DFT results

cesium tin(IV) iodide double perovskite, -1% uniaxial strain along [001]; PET-OMAD-S+D3(BJ) (machine-learned potential); strain energy per atom: 0.170 meV per atom; tension-positive uniaxial stress: -0.145 GPa
wurtzite gallium arsenide, +1.5% biaxial strain in the (0001) plane; MACE-MPA-0 (machine-learned potential); strain energy per atom: 4.639 meV per atom; mean in-plane stress σ∥ (positive = tensile): 2.023 GPa
Fe2Co3PtNi6 (space group Pm, monoclinic), -2% biaxial strain in the (010) plane; EAM (force field); strain energy per atom: 5.089 meV per atom; mean in-plane stress σ∥ (positive = tensile): -3.875 GPa
ruthenium tetraboride (RuB4) (space group Pnnm, orthorhombic), +1.2% uniaxial strain along [100]; PET-OMAD-S (machine-learned potential); strain energy per atom: 0.940 meV per atom; tension-positive uniaxial stress: 2.937 GPa
Ag5CuSn2 (space group Pmm2, orthorhombic), -2.4% uniaxial strain along [100]; PET-MAD-S 1.6 (machine-learned potential); strain energy per atom: 2.531 meV per atom; tension-positive uniaxial stress: -1.892 GPa
TiO2 (space group P3221), -0.8% uniaxial strain along [1-100]; Buckingham (force field); strain energy per atom: 0.124 meV per atom; tension-positive uniaxial stress: -0.232 GPa
SiGe (space group Imm2), -0.5% biaxial strain in the (010) plane; Tersoff (force field); strain energy per atom: 0.641 meV per atom; mean in-plane stress σ∥ (positive = tensile): -0.974 GPa
Ba2SrTi3O9 (space group Cmmm, orthorhombic), -2.25% uniaxial strain along [001], other dimensions held; rigid-ion Morse (force field); strain energy per atom: 5.029 meV per atom; tension-positive uniaxial stress: -5.907 GPa